Computed values

| Crystal | Space group | Case | Functional | Remark | Result | lab value |
|---|---|---|---|---|---|---|
| Fe2LaCeSi2 | P4mm, tetragonal | Sr_La, 1 in 4 | MACE-MPA-0 (machine-learned potential) | - | substitutional energy 0.87 eV | - |
| β-AlGaO3 | - | (100) face, 5.8 Å film | rSCAN | doubtful: it includes the strain energy of another functional's geometry | E_surf 0.78 J m-2 | - |
| AgLa3GeS7 | P6_3, hexagonal | - | DFT-r2SCAN | - | mass density 4.873 g/cm³; ⟨dNN⟩ 2.469 Å; cell length a 10.49 Å; lattice parameter c 5.874 Å; mean interatomic distance between germanium and its 4 nearest neighbouring atoms 2.219 Å | density = 4.966 g/cm³ (hexagonal, calculated from X-ray cell), a = 10.423 Å (hexagonal) |
| ordered AlSb0.75As0.25 | P-43m, cubic | - | PET-MAD-S 1.6 (machine-learned potential) | - | E_f -0.33 eV per atom | - |